Compound; Symmetry; Method; Density of states at the Fermi energy [per eV per atom]
S₆Se₂Ta₃W; #44; r²SCAN+rVV10; 0.25
Ba3MgGa3; P63/mmc; r2SCAN; 0.44
AgAlMg₂; #63; r2SCAN; 0.27
Ca₃Ga₄Ni₄; #217; r2SCAN; 0.40
Ta4VRu5; P4/mmm; r2SCAN; 0.89
Na₃O₆PdZn₂; #12; r2SCAN; 0.61
B₄TaV₂; #71; r2SCAN; 0.37
RuTc₃; #194; r2SCAN; 0.89
Ge₃La₂O₂Y₄; #139; r2SCAN; 0.44
La8Ge5Se; I-4; r2SCAN; 0.72
CuPt₅Y₆; #71; r2SCAN; 0.58
Sc5Ir6Zn; Immm; r2SCAN; 0.29
COTi₂; #141; r2SCAN; 0.38
Sc2Hf; C2/m; r2SCAN; 0.75
Ba6PtIn2; P21/c; r2SCAN; 0.57
GeRh₃Zn₂; #164; r2SCAN; 0.22